Calculated properties

Q: What does r²SCAN+rVV10 give for the band of the C-C stretch of CH bonded to two C and Ru (the lower in wavenumber of 2 such; one mode per cell) at the reacting site before the step O-Ru(C5H5)* + H2O → O-Ru(OH)* + CpH (earlier: RuCp2 binds at O-H and loses Cp as CpH) on low-cristobalite SiO2(101) (single-silanol coverage: 4.9 nm⁻²) (1.6 nm² supercell)?
A: The mean length of the bonds involved in the stretch is 1.435 Å, the longitudinal Cartesian force constant between the bonded atoms is 27.6 eV/Å² and the relative weight of the specified vibration in the band is 77 %.

Task: estimate the rev-vdW-DF2 result for the band of the O-H stretch of OH bonded to Si (one mode per cell) at the reacting site after the step O-H* + MoO2Cl2 → O-MoO2Cl* + HCl on OH-functionalized Si(111) surface with one group bonded to each top-layer Si (1.2 nm² supercell) (remark: an idealized termination; the product may have lower forms).
Answer: mean length of the bonds involved in the stretch 0.976 Å

Q: What does DFT-PBEsol give for the band of the Al-Cl stretch of Cl bonded to Al (one mode per cell) at the reacting site after the step O-AlCl2* + H2O → O-AlCl(OH)* + HCl (earlier: AlCl3 monomer binds at O-H and loses Cl as HCl) on amorphous InGaZnO4 with 6.9 OH per nm² (1.2 nm² cell) (remark: one small patch, and a learned potential made the glass; the product may have lower forms)?
A: The mean length of the bonds involved in the stretch is 2.116 Å.

Task: estimate the r²SCAN+rVV10 result for the band of the antisymmetric C-H stretch of CH3 bonded to Si (6 modes per cell) at the reacting site after the step O-H* + SiMe3(NMe2) → O-SiMe3* + HNMe2 on hydroxylated bixbyite-type Y2O3(111) (3.1 bridging OH nm⁻²) (1.9 nm² supercell) (remark: the product may have lower forms).
Answer: mean length of the bonds involved in the stretch 1.097 Å and longitudinal Cartesian force constant between the bonded atoms 29.5 eV/Å²

Q: What does rev-vdW-DF2 give for the band of the C-C stretch of CH bonded to two C and Co (mixed with the bend of CH bonded to two C and Co; the higher in wavenumber of 2 such; 2 modes per cell) at the reacting site after the step CoCp(CO)2 → Co(C5H5)(CO)* + CO* on clean (0001) surface of ruthenium (1.0 nm² supercell) (remark: the product may have lower forms)?
A: The mean length of the bonds involved in the stretch is 1.432 Å.

Q: What does r²SCAN+rVV10 give for the band of the O-H stretch of OH bonded to Hf (one mode per cell) at the reacting site before the step O-H* + TiCl4 → O-TiCl3* + HCl on hydroxylated monoclinic HfO2(-111) slab carrying 2.3 bridging and 2.3 terminal OH groups per square nanometer (1.3 nm² supercell)?
A: The mean length of the bonds involved in the stretch is 0.961 Å and the longitudinal Cartesian force constant between the bonded atoms is 49.7 eV/Å².

Q: What does DFT-PBEsol give for the band of the antisymmetric Ti-O stretch of O bonded to Mo and three Ti (one mode per cell) at the reacting site after the step O-H* + MoO2Cl2 → O-MoO2Cl* + HCl on TiN(111), with a full layer of O in the places of the next N, and H on one O in three (0.9 nm² cell) (remark: an idealized termination; the product may have lower forms)?
A: The mean length of the bonds involved in the stretch is 2.131 Å.

Q: What does rev-vdW-DF2 give for the band of the symmetric N-H stretch of weakly hydrogen-bonded NH2 bonded to Hf and Si (one mode per cell) at the reacting site after the step N-H* + HfBr4 → N-HfBr3* + HBr on β-Si3N4(0001) functionalized with NH2 at 6.0/nm² and NH at 6.0/nm² (1.5 nm² supercell) (remark: the product may have lower forms)?
A: The mean length of the bonds involved in the stretch is 1.026 Å.

Task: estimate the r²SCAN+rVV10 result for the band of the Hf-O stretch of O bonded to Hf and Si (mixed with the motion of the slab's own bonds; one mode per cell) at the reacting site after the step O-H* + Hf(NMe2)4 → O-Hf(NMe2)3* + HNMe2 on Si0.5Ge0.5(100), with OH on each dimer's Si and H on its Ge, on alternate sides of the row (1.2 nm² cell) (remark: one random arrangement of the alloy; the product may have lower forms).
Answer: mean length of the bonds involved in the stretch 1.983 Å, longitudinal Cartesian force constant between the bonded atoms 16.8 eV/Å² and relative weight of the specified vibration in the band 59 %

Task: estimate the rev-vdW-DF2 result for the band of the Al-O stretch of O bonded to Al and Mo (mixed with the antisymmetric Al-O stretch of O bonded to three Al; one mode per cell) at the reacting site after the step MoO2Cl2 → MoOCl2* + O* on bare Al(111) (1.1 nm² cell) (remark: the product may have lower forms).
Answer: mean length of the bonds involved in the stretch 1.804 Å

Task: estimate the DFT-PBEsol result for the band of the symmetric W-N stretch of N bonded to two C and two W (mixed with the torsion of CH3 bonded to N; one mode per cell) at the reacting site after the step SiMe3(NMe2) → SiMe3* + NMe2* on W(110) with a (2×1) half-layer of O in threefold hollows (1.1 nm² supercell) (remark: the product may have lower forms).
Answer: mean length of the bonds involved in the stretch 2.205 Å

Q: What does rev-vdW-DF2 give for the band of the Al-O stretch of O bonded to two Al and Ru (mixed with the Ru-O stretch of O bonded to two Al and Ru; one mode per cell) at the reacting site after the step O-H* + RuCp2 → O-Ru(C5H5)* + CpH on hydroxylated α-Al2O3(0001), with 15.3 bridging OH per nm² (1.4 nm² cell) (remark: the product may have lower forms)?
A: The mean length of the bonds involved in the stretch is 1.782 Å.

Q: What does rev-vdW-DF2 give for the band of the C-H stretch of CH bonded to two C and Ta (one mode per cell) at the reacting site after the step RuCp2 → Ru(C5H5)* + C5H5* on clean (110) surface of tantalum (1.2 nm² supercell) (remark: the product may have lower forms)?
A: The mean length of the bonds involved in the stretch is 1.090 Å.

Q: What does r²SCAN+rVV10 give for the band of the symmetric Ir-N stretch of N bonded to two C and two Ir (mixed with the torsion of CH3 bonded to N; motion of the slab's own bonds; one mode per cell) at the reacting site after the step SiMe3* → SiMe2* + Me* (earlier: SiMe3(NMe2) dissociates at its bond to NMe2) on clean (111) surface of iridium (1.0 nm² supercell) (remark: the product may have lower forms)?
A: The mean length of the bonds involved in the stretch is 2.127 Å, the longitudinal Cartesian force constant between the bonded atoms is 5.3 eV/Å² and the relative weight of the specified vibration in the band is 41 %.

Q: What does DFT-PBEsol give for the band of the S-H stretch of weakly hydrogen-bonded SH bonded to Ge (one mode per cell) at the reacting site after the step S-H* + SiMe3(NMe2) → S-SiMe3* + HNMe2 on germanium (100)-(2×1) surface with one SH group and one hydrogen atom per dimer and the groups lined up on one side of the row (1.3 nm² supercell) (remark: the product may have lower forms)?
A: The mean length of the bonds involved in the stretch is 1.379 Å.

Q: What does r²SCAN+rVV10 give for the band of the C-H stretch of CH3 bonded to N (the 5th highest in wavenumber of 6 such; one mode per cell) at the reacting site after the step Hf(NMe2)4 → Hf(NMe2)3* + NMe2* on bare AlN(10-10) (0.9 nm² cell) (remark: the product may have lower forms)?
A: The mean length of the bonds involved in the stretch is 1.106 Å and the longitudinal Cartesian force constant between the bonded atoms is 26.3 eV/Å².

Q: What does rev-vdW-DF2 give for the band of the antisymmetric Rh-N stretch of N bonded to two C and two Rh (mixed with the skeletal bend at N bonded to two C and two Rh; one mode per cell) at the reacting site before the step NMe2* + H* → HNMe2 (earlier: HNMe2 dissociates at a bond to H) on clean (111) surface of rhodium (1.0 nm² supercell)?
A: The mean length of the bonds involved in the stretch is 2.091 Å.